## Yb3GdCu8 (space group P-4m2)
TM results
remark: doubtful: it includes the strain energy of another functional's geometry
E_mix (ref. YbCu2 and GdCu2, both Fd-3m): -2.698 meV atom⁻¹